Calculated properties

Compound; Symmetry; Functional; Ordinary-ray index of refraction at a wavelength of 589 nm; Refractive index along the c axis at 589 nm
Cl1 Fe1 Mo1 O4; P4/nmm; r²SCAN+U shifted to the HSE06 gap; 2.11; 2.17